ZnGa2Se4 (P-42m), Co on Zn's site by r²SCAN with HSE06 band edges (remark: further charges may be stable) => no. of unpaired e⁻ (charge +1) 4, no. of unpaired e⁻ (charge 0) 3, no. of unpaired e⁻ (charge -1) 2
antifluorite potassium telluride, missing potassium atom by r²SCAN+rVV10 with HSE06 band edges (remark: further charges may be stable) => no. of unpaired e⁻ (charge 0) 1, no. of unpaired e⁻ (charge -1) 0.00
ordered AlSb0.5As0.5 (I-42d, No. 122), missing arsenic atom by r²SCAN+rVV10 with HSE06 band edges => no. of unpaired e⁻ (charge +1) 0.00, no. of unpaired e⁻ (charge 0) 1, no. of unpaired e⁻ (charge -1) 0.00
brannerite-type magnesium metavanadate, nitrogen on the oxygen site, site 4i at 0.31 0 0.44 by r²SCAN with HSE06 band edges => no. of unpaired e⁻ (charge +3) 0.00, no. of unpaired e⁻ (charge +2) 1, no. of unpaired e⁻ (charge +1) 0.00, no. of unpaired e⁻ (charge -1) 0.00
hafnium disulfide (R-3m, No. 166), aluminum on the hafnium site by r²SCAN+rVV10 with HSE06 band edges (remark: further charges may be stable) => no. of unpaired e⁻ (charge 0) 1, no. of unpaired e⁻ (charge -1) 0.00
Rb2Li2SiO4 (P-1, No. 2), missing lithium atom, site 2i at 0.43 0.19 0.44 by r²SCAN with HSE06 band edges (remark: further charges may be stable) => no. of unpaired e⁻ (charge 0) 1, no. of unpaired e⁻ (charge -1) 0.00
hexagonal barium titanate (P63/mmc, No. 194), aluminum on the titanium site, site 2a at 0 0 0 by r²SCAN with HSE06 band edges (remark: The perfect crystal gains by a distortion that a defect or a carrier set off in another calculation, so it is probably unstable at 0 K, and these numbers are for the undistorted form) => no. of unpaired e⁻ (charge 0) 1, no. of unpaired e⁻ (charge -1) 0.00
La2Ti2O5S2 (I4/mmm), O vacancy, site 8g at 0 0.5 0.09 by r²SCAN with HSE06 band edges (remark: further charges may be stable; By its imaginary polar vibration the perfect crystal would distort at 0 K, and these numbers are for the undistorted form) => no. of unpaired e⁻ (charge +2) 0.00, no. of unpaired e⁻ (charge +1) 1
ZrGeTe4 (Cmc21, No. 36), antimony on the tellurium site, site 4a at 0 0.48 0.47 by r²SCAN+rVV10 with HSE06 band edges => no. of unpaired e⁻ (charge 0) 1, no. of unpaired e⁻ (charge -1) 0.00
BaLa2ZnO5 (I4/mcm), K on Ba's site by r²SCAN with HSE06 band edges => no. of unpaired e⁻ (charge +1) 0.00, no. of unpaired e⁻ (charge 0) 1, no. of unpaired e⁻ (charge -1) 0.00
Cu2BeSiTe4 (I-42m, No. 121), phosphorus on the silicon site by r²SCAN+rVV10 with HSE06 band edges => no. of unpaired e⁻ (charge +1) 0.00, no. of unpaired e⁻ (charge 0) 1, no. of unpaired e⁻ (charge -1) 0.00
ordered SrSe0.75S0.25 (P4/mmm, No. 123), lanthanum on the strontium site, site 1a at 0 0 0 by r²SCAN+rVV10 with HSE06 band edges (remark: further charges may be stable) => no. of unpaired e⁻ (charge +1) 0.00, no. of unpaired e⁻ (charge 0) 1
MgCd3S4 (P-43m), interstitial S by r²SCAN+rVV10 with HSE06 band edges => no. of unpaired e⁻ (charge +2) 0.00, no. of unpaired e⁻ (charge +1) 1, no. of unpaired e⁻ (charge 0) 0.00
KTlO2 (R-3m, No. 166), potassium-on-thallium antisite by r²SCAN with HSE06 band edges (remark: further charges may be stable) => no. of unpaired e⁻ (charge -1) 1, no. of unpaired e⁻ (charge -2) 0.00
Ta2Pt3Se8 (Pbam, No. 55), platinum self-interstitial by r²SCAN with HSE06 band edges => no. of unpaired e⁻ (charge +1) 1, no. of unpaired e⁻ (charge 0) 0.00
MoSeS (P-3m1), N on Se's site by r²SCAN+rVV10 with HSE06 band edges => no. of unpaired e⁻ (charge 0) 1, no. of unpaired e⁻ (charge -1) 0.00
SrCa3Hf4O12 (Pm, No. 6), nitrogen on the oxygen site, site 2c at 0.69 0.31 0.66 by r²SCAN with HSE06 band edges (remark: further charges may be stable) => no. of unpaired e⁻ (charge +3) 2, no. of unpaired e⁻ (charge +2) 1, no. of unpaired e⁻ (charge +1) 2, no. of unpaired e⁻ (charge 0) 1, no. of unpaired e⁻ (charge -1) 0.00
yttrium aluminum garnet (YAG), chromium on the yttrium site by r²SCAN with HSE06 band edges (remark: further charges may be stable) => no. of unpaired e⁻ (charge +2) 1, no. of unpaired e⁻ (charge +1) 2, no. of unpaired e⁻ (charge 0) 3, no. of unpaired e⁻ (charge -1) 4
barium zirconate (R-3c, No. 167), vanadium on the zirconium site by r²SCAN with HSE06 band edges => no. of unpaired e⁻ (charge +1) 0.00, no. of unpaired e⁻ (charge 0) 1, no. of unpaired e⁻ (charge -1) 2, no. of unpaired e⁻ (charge -2) 3
wurtzite gallium nitride, gold at an interstitial site by r²SCAN with HSE06 band edges (remark: further charges may be stable) => no. of unpaired e⁻ (charge +1) 0.00, no. of unpaired e⁻ (charge 0) 1
C7H10N2 (P21/c, No. 14), missing carbon atom, site 4e at 0.24 0.66 0.52 by r²SCAN+rVV10 with HSE06 band edges (remark: further charges may be stable; From another starting structure this defect rearranged the whole cell, so a lower form exists, its energies are upper limits, and its levels may be wrong) => no. of unpaired e⁻ (charge +1) 1, no. of unpaired e⁻ (charge 0) 0.00
Ba2HfTiO6 (P4mm, No. 99), aluminum on the titanium site by r²SCAN with HSE06 band edges => no. of unpaired e⁻ (charge +1) 0.00, no. of unpaired e⁻ (charge 0) 1, no. of unpaired e⁻ (charge -1) 0.00
barium zincate (P3121, No. 152), barium-on-zinc antisite by r²SCAN with HSE06 band edges => no. of unpaired e⁻ (charge +1) 1, no. of unpaired e⁻ (charge 0) 0.00
4H-silicon carbide (P63mc, No. 186), zinc on the carbon site, site 2b at 1/3 2/3 0.44 by r²SCAN with HSE06 band edges (remark: further charges may be stable) => no. of unpaired e⁻ (charge +4) 0.00, no. of unpaired e⁻ (charge +3) 1, no. of unpaired e⁻ (charge -1) 1, no. of unpaired e⁻ (charge -2) 0.00
CuBO2 (I-42d, No. 122), beryllium on the boron site by r²SCAN with HSE06 band edges (remark: further charges may be stable; Its formation energy is below zero at every Fermi level, so either the crystal takes up this defect in bulk, or a competing phase that would limit it isn't listed) => no. of unpaired e⁻ (charge 0) 1, no. of unpaired e⁻ (charge -1) 0.00
GaAl3N4 (P-43m), interstitial N by r²SCAN with HSE06 band edges (remark: further charges may be stable) => no. of unpaired e⁻ (charge +3) 0.00, no. of unpaired e⁻ (charge +2) 1, no. of unpaired e⁻ (charge +1) 2, no. of unpaired e⁻ (charge 0) 1, no. of unpaired e⁻ (charge -1) 0.00
Cu2InAlS4 (I-4, No. 82), indium-on-copper antisite, site 2c at 0 0.5 0.25 by r²SCAN with HSE06 band edges => no. of unpaired e⁻ (charge +2) 0.00, no. of unpaired e⁻ (charge +1) 1, no. of unpaired e⁻ (charge 0) 0.00
La2TiO5 (Pnma, No. 62), titanium self-interstitial by r²SCAN with HSE06 band edges (remark: further charges may be stable) => no. of unpaired e⁻ (charge +4) 0.00, no. of unpaired e⁻ (charge +3) 1, no. of unpaired e⁻ (charge +2) 2
Mg2ZnN2 (I4/mmm, No. 139), zinc-on-nitrogen antisite by r²SCAN with HSE06 band edges (remark: further charges may be stable) => no. of unpaired e⁻ (charge +3) 0.00, no. of unpaired e⁻ (charge +2) 1, no. of unpaired e⁻ (charge +1) 0.00
hexagonal tungsten bronze-type aluminum fluoride, chlorine on the fluorine site, site 16h at 0.18 0.11 0.53 by r²SCAN with HSE06 band edges => no. of unpaired e⁻ (charge +2) 0.00, no. of unpaired e⁻ (charge +1) 1, no. of unpaired e⁻ (charge 0) 0.00
K2Au2SnS4 (P-1, No. 2), nitrogen on the sulfur site, site 2i at 0.28 0.41 0.78 by r²SCAN+rVV10 with HSE06 band edges => no. of unpaired e⁻ (charge +1) 0.00, no. of unpaired e⁻ (charge 0) 1, no. of unpaired e⁻ (charge -1) 0.00
Ba6Te3SeS2 (C2/m, No. 12), nitrogen on the selenium site by r²SCAN+rVV10 with HSE06 band edges => no. of unpaired e⁻ (charge +1) 2, no. of unpaired e⁻ (charge 0) 1, no. of unpaired e⁻ (charge -1) 0.00